Calculated properties

HISS gives Hf₂Nb₂Al₃ [P6/mmm] (keeping the Hf₂Zr₂Al₃ lattice) a calculated band gap of 0.00 eV.